Calculated properties

Formula & Space group & Case & Functional & Smallest-magnitude principal component of the carbon-13 HFC tensor [MHz] & ¹³C hyperfine tensor eigenvalue with the second-largest absolute value [MHz] & A(¹³C) principal value (largest in magnitude) [MHz] & Part of the ¹³C hyperfine constant a$_{iso}$ due to core-electron spin polarization [MHz] \\
\hline
4H-SiC & P6$_{3}$mc, #186 & nickel incorporated on the silicon sublattice, 4H polytype, charge 0, spin 1, on the hexagonal site of Si, about Cs symmetry, nucleus: C with 3 Si at 1.86 Å and 1 Ni at 1.95 Å, 1.95 Å from the atom with the most spin & hybrid DFT (HSE06) & 16.5 & 20.1 & 51.4 & -12.5 \\